First-principles data

[MACE-MPA-0 (machine-learned potential)] WRh2Al (I4/mmm): E_f = -0.41 eV/atom
[PET-OMat-S (machine-learned potential)] ordered Hg₀.₇₅Zn₀.₂₅Se₀.₇₅Te₀.₂₅ (Pm) (remark: without LO-TO splitting): highest-frequency Γ mode without LO–TO splitting = 195 1/cm
[HSE06] Ga3AlPAs3 (Amm2): theoretical Eg = 1.73 eV
[PET-OMAD-S (machine-learned potential)] La4Ag3Zn (P4/mmm), at 4 GPa (remark: doubtful: it relaxed to a cell whose proportions differ from the given one's by over 8%): lowest q = 0 optical phonon frequency ν_opt (minus sign if imaginary) = 39.66 1/cm
[HSE06] AuSnSb (F-43m): E_f = 0.01 eV/atom
[PBEsol] K₂PtSe₂ (Cmc2₁): lowest q = 0 optical phonon frequency ν_opt (minus sign if imaginary) = 16.68 1/cm, mean electronic dielectric constant ε∞ = 6.059, isotropically averaged refractive index n(λ → ∞) = 2.462
[HSE06] KIrS₂ (R3m), +3% [0001] uniaxial strain: a-axis length = 3.662 Å, lattice parameter c = 21.17 Å, theoretical density = 5.986 g/cm^3, average nearest-neighbor distance = 2.591 Å, shortest K–neighbor distance in the first coordination shell = 3.158 Å, first-shell K bond distance (max.) = 4.074 Å
[r2SCAN] MgGeO₃ ilmenite, -2% [0001] uniaxial strain: a-axis length = 4.960 Å, lattice parameter c = 13.47 Å, theoretical density = 5.031 g/cm^3, average nearest-neighbor distance = 1.890 Å, shortest O–neighbor distance in the first coordination shell = 1.860 Å, first-shell O bond distance (max.) = 2.156 Å; vs experiment: MgGeO3 (ilmenite type, R-3): a = 4.933, c = 13.734 Å (high-pressure phase); unstrained MgGeO3 (ilmenite, R-3): density = 4.97 g/cm³
[vdW-DF3-opt2] L12 ZrRh₃ (Pm3̄m) (remark: without LO-TO splitting): highest-frequency Γ mode without LO–TO splitting = 212 1/cm
[r²SCAN+D3(BJ)-ATM] Ca₄Cl₃FAt₄ (I4̄2m) (remark: doubtful: the cell and its end members may not have kept one structure): ΔH_mix relative to CaFAt (P4/nmm) and CaClAt (P4/nmm) = 45.63 meV/atom
[r2SCAN] Sc₂ZrAg₃ (P4/mmm): E_f = -0.17 eV/atom
[PBEsol] AuGaSn (F4̄3m): density of states N(E) averaged over approximately EF ± 0.2 eV = 0.339 states/eV per atom, average vF = 10.62 10⁵ m/s, polycrystalline shear modulus in the Voigt-Reuss-Hill approximation = 13.01 GPa, VRH Young's modulus = 37.04 GPa, elastic stiffness c11 = 99.09 GPa, elastic stiffness c12 = 71.75 GPa
[HISS] Ta₂WB₆ (R3̄m): density of states N(E) averaged over approximately EF ± 0.2 eV = 0.280 states/eV per atom
[PBEsol] AgCNS (R3m): static k value = 5.7
[PET-OMat-S (machine-learned potential)] WNi₂Al₃ (P4/mmm): B0 = 173 GPa
[PBEsol] MnAl (P4/mmm): lowest q = 0 optical phonon frequency ν_opt (minus sign if imaginary) = 340.3 1/cm